aqueous [Ag(C2H7NO)2]⁺, distorted T-shaped, singlet, ligand bound by 1 alcohol OH and 2 amine N, protonated at alcohol O and coordinated alcohol O; ligand, in any protonation state: ethanolamine / B3LYP-D4/C-PCM with no outer waters / d(Ag–N_amine) 2.157 Å / bond length from Ag to the ligand's alcohol OH 2.933 Å